Computed values

| compound | system | functional | remark | oxygen-17 quadrupolar coupling C_Q [MHz] |
|---|---|---|---|---|
| InGaZnO4 (amorphous, quench rate = 3 K/ps) | O atom (bonded to 1 Ga and 2 Zn; 3.03 Å from the defect) at an O vacancy holding one H (charge -1; as H on metal; the missing O was bonded to 2 In and 1 Ga; nearest metals Ga at 1.5 Å, In at 1.8 Å, In at 2.3 Å, Zn at 3.1 Å and Zn at 3.2 Å) | HSE06 on r²SCAN geometries | such values missed their lab check; a learned potential made the glass; it may ionize in a larger cell; metals trap two of the electrons, and in HSE06 such forms are almost never as stable as charge +1 | 5.51 |